Computed values

Compound; Space group; System; Method; Remark; Equilibrium activation energy of diffusion by P vacancies, from its most stable site (Mo-rich) [eV]; Equilibrium activation energy of diffusion by P vacancies, from its most stable site (P-rich) [eV]
hexagonal molybdenum monophosphide; P-6m2; nickel impurity atoms dissolved, chemical-potential range limited by precipitation of the pure elements or by vacancies forming spontaneously, without other compounds as competing phases; RPBE on r2SCAN geometries; "the same calculation in r2SCAN missed its lab check; this route is in doubt"; 3.27; 6.65